Simulation summary

The calcium-germanium pair (CaY–GeY) in cubic Y$_{2}$O$_{3}$ [Ia$\bar{3}$] (charge +1, spin 1/2, on the Y site with 6 O at a mean 2.28 Å and the Y site with 6 O at a mean 2.28 Å, about C1 symmetry, nucleus: O with 4 Y at 2.20 to 2.36 Å, 2.75 Å from the atom with the most spin) was studied in HSE06 hybrid DFT, where its smallest-magnitude principal value of the ¹⁷O hyperfine tensor equals -2.47 MHz, its oxygen-17 hyperfine interaction tensor eigenvalue with the middle absolute value equals -2.61 MHz, its ¹⁷O HFC principal value A$_{ii}$ (greatest in magnitude) equals -34.7 MHz and its core-polarisation term of the isotropic ¹⁷O HFCC equals 9.03 MHz.
Within HSE06 hybrid DFT, a barium dopant on a hafnium site (BaHf) in baddeleyite-type HfO$_{2}$ (charge -1, spin 1/2, about C1 symmetry, nucleus: O with 2 Hf at 2.00 to 2.06 Å, 1 O at 2.04 Å and 1 Ba at 2.45 Å, 2.04 Å from the atom with the most spin) (remark: this charge is never the stable one) is found to have a smallest-magnitude principal value of the ¹⁷O hyperfine tensor of 6.74 MHz, an oxygen-17 hyperfine interaction tensor eigenvalue with the middle absolute value of 8.45 MHz, a ¹⁷O HFC principal value A$_{ii}$ (greatest in magnitude) of -212 MHz and a core-polarisation term of the isotropic ¹⁷O HFCC of 62.8 MHz.
C on O's site next to Zn on Al's site in α-Al2O3 [R-3c] (charge +2, spin 1/2, about C1 symmetry, nucleus: O with 4 Al at 1.84 to 1.97 Å, 2.62 Å from the atom with the most spin) was studied in HSE06 hybrid DFT, where its smallest-magnitude principal value of the ¹⁷O hyperfine tensor equals -6.02 MHz, its oxygen-17 hyperfine interaction tensor eigenvalue with the middle absolute value equals -6.19 MHz, its ¹⁷O HFC principal value A$_{ii}$ (greatest in magnitude) equals -20.5 MHz and its core-polarisation term of the isotropic ¹⁷O HFCC equals 3.53 MHz.
A ruthenium dopant on a titanium site (RuTi) in tetragonal SrTiO$_{3}$ [I4/mcm] (charge +2, spin 1, about C1 symmetry, nucleus: O with 1 Ti at 1.96 Å, 1 Ru at 1.97 Å and 2 Sr at 2.72 to 2.76 Å, 1.97 Å from the atom with the most spin) was studied in HSE06 hybrid DFT (remark: some of the distortion may be the host's own), where its smallest-magnitude principal value of the ¹⁷O hyperfine tensor equals -5.01 MHz, its oxygen-17 hyperfine interaction tensor eigenvalue with the middle absolute value equals -5.32 MHz, its ¹⁷O HFC principal value A$_{ii}$ (greatest in magnitude) equals 6.36 MHz and its core-polarisation term of the isotropic ¹⁷O HFCC equals 5.34 MHz.
Within HSE06 hybrid DFT, the sulfur-fluorine pair ($\mathrm{S_{O}}$–$\mathrm{F_{i}}$) in α-quartz SiO$_{2}$ [P3$_{2}$21] (charge 0, spin 1/2, about C1 symmetry, nucleus: O with 2 Si at 1.60 to 1.61 Å, 2.65 Å from the atom with the most spin) is found to have a smallest-magnitude principal value of the ¹⁷O hyperfine tensor of -39.5 MHz, an oxygen-17 hyperfine interaction tensor eigenvalue with the middle absolute value of -39.9 MHz, a ¹⁷O HFC principal value A$_{ii}$ (greatest in magnitude) of -67.5 MHz and a core-polarisation term of the isotropic ¹⁷O HFCC of 6.71 MHz.
A silver dopant on a zirconium site (AgZr) in baddeleyite (ZrO$_{2}$) (charge +2, spin 1/2, about C1 symmetry, nucleus: O with 3 Zr at 2.07 to 2.13 Å, 2.67 Å from the atom with the most spin) was studied in HSE06 hybrid DFT (remark: a lower, rearranged state exists), where its smallest-magnitude principal value of the ¹⁷O hyperfine tensor equals 2.19 MHz, its oxygen-17 hyperfine interaction tensor eigenvalue with the middle absolute value equals 2.46 MHz, its ¹⁷O HFC principal value A$_{ii}$ (greatest in magnitude) equals -31.1 MHz and its core-polarisation term of the isotropic ¹⁷O HFCC equals 9.37 MHz.
A chromium dopant on a titanium site (CrTi) in rutile (TiO$_{2}$) (charge +1, spin 1/2, about C1 symmetry, nucleus: O with 1 Cr at 1.90 Å and 2 Ti at 1.92 to 2.07 Å, 1.9 Å from the atom with the most spin) was studied in HSE06 hybrid DFT, where its smallest-magnitude principal value of the ¹⁷O hyperfine tensor equals 5.93 MHz, its oxygen-17 hyperfine interaction tensor eigenvalue with the middle absolute value equals -8.00 MHz, its ¹⁷O HFC principal value A$_{ii}$ (greatest in magnitude) equals 12.8 MHz and its core-polarisation term of the isotropic ¹⁷O HFCC equals -1.21 MHz.
Within HSE06 hybrid DFT, the gallium-vacancy pair (GaHf–VO) in HfZrO$_{4}$ [Pc] (polar orthorhombic phase, Hf and Zr in alternate (001) planes, charge -2, spin 1/2, on the O site with 2 Hf and 1 Zr at a mean 2.11 Å, about C1 symmetry, nucleus: O with 1 Hf at 2.02 Å and 2 Zr at 2.03 to 2.11 Å, 5.68 Å from the atom with the most spin) is found to have a smallest-magnitude principal value of the ¹⁷O hyperfine tensor of -10.5 MHz, an oxygen-17 hyperfine interaction tensor eigenvalue with the middle absolute value of -10.6 MHz, a ¹⁷O HFC principal value A$_{ii}$ (greatest in magnitude) of -14.7 MHz and a core-polarisation term of the isotropic ¹⁷O HFCC of 0.84 MHz.